First-principles data

When Ga2SeS (space group R3m) is calculated with r2SCAN+D3(BJ), the unit-cell parameter a is 3.667 Å, the lattice parameter c is 23.64 Å, the D$_{calc}$ is 4.533 g/cm3, the mean nearest-neighbour distance is 2.392 Å and the mean interlayer spacing ⟨d⟩ is 7.878 Å.
We ran r2SCAN+D3(BJ) on NbSe$_2$ICl (space group P$\bar{1}$, no. 2) and found that its unit-cell parameter a is 6.618 Å, its b lattice parameter is 6.779 Å and its lattice parameter c is 7.322 Å.
We ran r2SCAN on substitutional silicon on the aluminum site (next to 2 As and 2 P) in Ga$_3$Al$_4$P$_2$As$_5$ (space group I$\bar{4}$m2, no. 119) (1 in every 8 substituted) and found that its unit-cell parameter a is 3.981 Å, its lattice parameter c is 38.87 Å, its mean dopant–neighbour distance over the 4 closest atoms is 2.353 Å and its ΔV$_{atom}$/V$_{atom}$ is -0.508 %.
When Sc$_3$AuAl$_2$ (space group P4/mmm, no. 123) is calculated with r2SCAN, the unit-cell parameter a is 3.417 Å, the lattice parameter c is 9.937 Å, the D$_{calc}$ is 5.520 g/cm3, the mean nearest-neighbour distance is 2.918 Å and the shortest nearest-neighbor distance is 2.916 Å.
We ran r2SCAN on substitutional zinc on the aluminum site (site 3 of 3) in Ca$_2$Ag$_4$Al$_5$ (space group Fmmm, no. 69) (1 in every 15 substituted) and found that its unit-cell parameter a is 5.467 Å, its b lattice parameter is 9.411 Å, its lattice parameter c is 17.26 Å, its mean dopant–neighbour distance over the 6 closest atoms is 2.656 Å and its ΔV$_{atom}$/V$_{atom}$ is -0.355 %.
When substitutional antimony on the selenium site (site 4 of 4) in SnPtSe$_4$ (space group P$\bar{3}$m1, no. 164) (1 in every 24 substituted) is calculated with rVV10, the unit-cell parameter a is 3.901 Å, the lattice parameter c is 21.98 Å, the mean dopant–neighbour distance over the 3 closest atoms is 2.956 Å and the ΔV$_{atom}$/V$_{atom}$ is -0.258 %.
We ran r2SCAN on substitutional lead on the niobium site (5-fold site) in BaNb$_4$O$_6$ (space group P4/mmm, no. 123) (with 6.25% lead) and found that its unit-cell parameter a is 4.234 Å, its lattice parameter c is 8.200 Å, its mean dopant–neighbour distance over the 5 closest atoms is 2.255 Å and its ΔV$_{atom}$/V$_{atom}$ is 1.829 %.
When Sc$_3$Cu$_6$Ga$_5$ (space group C2/m, no. 12) is calculated with r2SCAN, the unit-cell parameter a is 12.56 Å, the b lattice parameter is 8.588 Å and the lattice parameter c is 4.153 Å.
When substitutional iodine on the tellurium site (next to 3 Mo) in TiMoSe$_2$Te$_2$ (space group P3m1, no. 156) (with 25% iodine) is calculated with r2SCAN+rVV10, the unit-cell parameter a is 3.524 Å, the lattice parameter c is 13.48 Å, the mean dopant–neighbour distance over the 3 closest atoms is 2.828 Å and the ΔV$_{atom}$/V$_{atom}$ is 0.371 %.
When substitutional selenium on the oxygen site in La$_2$Sc$_4$Ge$_3$O$_2$ (space group I4/mmm, no. 139) (1 in every 6 substituted) is calculated with r2SCAN, the unit-cell parameter a is 4.421 Å, the lattice parameter c is 23.63 Å, the mean dopant–neighbour distance over the 4 closest atoms is 2.445 Å and the ΔV$_{atom}$/V$_{atom}$ is 3.765 %.
We ran r2SCAN on substitutional lithium on the tungsten site in WAl$_5$ (space group P6$_3$22, no. 182) (1 in every 8 substituted) and found that its unit-cell parameter a is 4.870 Å, its lattice parameter c is 8.889 Å, its mean dopant–neighbour distance over the 12 closest atoms is 2.812 Å and its ΔV$_{atom}$/V$_{atom}$ is 0.670 %.
We ran r2SCAN on substitutional gallium on the aluminum site (site 2 of 2) in TaCo$_4$Al$_3$ (space group I4/mmm, no. 139) (1 in every 12 substituted) and found that its unit-cell parameter a is 4.108 Å, its lattice parameter c is 11.58 Å, its mean dopant–neighbour distance over the 8 closest atoms is 2.501 Å and its ΔV$_{atom}$/V$_{atom}$ is 0.100 %.
When La2AgGa10 (space group C2/m) is calculated with r2SCAN, the unit-cell parameter a is 6.360 Å, the b lattice parameter is 6.362 Å, the lattice parameter c is 13.24 Å, the D$_{calc}$ is 6.916 g/cm3, the mean nearest-neighbour distance is 2.664 Å and the conventional-cell β is 103.9 °.
We ran r2SCAN+rVV10 on TiMo3Se2Te6 (space group P3m1) and found that its unit-cell parameter a is 3.528 Å and its lattice parameter c is 27.66 Å.
When substitutional lanthanum on the tantalum site in M-type GdTaO$_4$ (space group C2/c, no. 15) (1 in every 4 substituted) is calculated with PBEsol, the unit-cell parameter a is 7.382 Å, the b lattice parameter is 11.07 Å, the lattice parameter c is 5.291 Å, the mean dopant–neighbour distance over the 4 closest atoms is 2.333 Å and the ΔV$_{atom}$/V$_{atom}$ is 3.460 %.
We ran r2SCAN on TiNbCo$_4$Al$_2$ (space group P$\bar{4}$m2, no. 115) and found that its unit-cell parameter a is 3.538 Å and its lattice parameter c is 8.045 Å.